Computed values

hexagonal MoSeS [P6̄m2, no. 187] | r2SCAN+D4 | formation energy from the elements -0.86 eV per atom
cubic Dy₁₂Pb₄B₃C [Im3̄m, no. 229] | r2SCAN | formation energy from the elements -0.59 eV per atom
rhombohedral DyMg₃Ni₈ [R3m, no. 160] | r2SCAN | formation energy from the elements -0.25 eV per atom
rhombohedral Ca₂Mn₃O₈ [R3̄m, no. 166] | HSE06 | formation energy from the elements -2.18 eV per atom